DFT results

Tc$_2$Br$_8$F (space group P$\bar{1}$) by r2SCAN+rVV10 → nearest neighbours (Tc–F) 2.03 Å, nearest neighbours (Tc–Br) 2.39 Å
SrPdZn$_2$ (space group Cmcm) by r²SCAN → nearest neighbours (Pd–Zn) 2.59 Å, nearest neighbours (Sr–Pd) 3.03 Å